Calculated properties

PBEsol gives SiGe in P$\bar{6}$m2, No. 187 (-1% uniaxial strain along [11-20]) a frequency of the lowest Γ-point optical mode (negative values denote imaginary frequencies) of 67.63 1/cm.
PBEsol gives Ag6GaSb in Pmm2 a DOS within ~0.2 eV of E$_F$ of 0.260 states/eV per atom.
HSE06@PBE predicts that AlAsO4 in P3121 (-1.6% uniaxial strain along [0001]) has a calculated E$_g$ (direct) of 5.759 eV.
PBE predicts that Fe3GaO6 in R3 (-0.5% biaxial strain in the (0001) plane) has a strain perpendicular to the (0001) plane of 0.425 %.
PET-OMAD-S (machine-learned potential) predicts that TaNbAsP in Cm, No. 8 (+1.5% uniaxial strain along [010]) has a strain energy per atom of 2.247 meV/atom and a σ$_{uniaxial}$ (tensile > 0) of 2.887 GPa.
PBE predicts that KCO$_2$ in Pbam, No. 55 (+4.5% shear strain between [010] and [001]) has a strain energy per atom of 0.497 meV/atom and a shearing stress of 0.234 GPa.
PBE predicts that an ultrathin sheet of WSeTe has an average nearest-neighbor distance of 2.631 angstrom, a distance between the outermost atomic planes of 3.773 angstrom, a unit-cell edge length a of 3.357 angstrom, a length of lattice vector b of 6.271 angstrom and an average W-site bond length (8 nearest neighbors) of 2.714 angstrom.
PBE gives ZnCdBi4O12 in Pm a unit-cell edge length a of 5.527 angstrom, a length of lattice vector b of 8.065 angstrom, a lattice constant c of 5.851 angstrom, a crystallographic density D$_x$ of 7.676 g/cm^3, an average nearest-neighbor distance of 2.133 angstrom and a lattice angle β of the conventional cell of 90.45 °.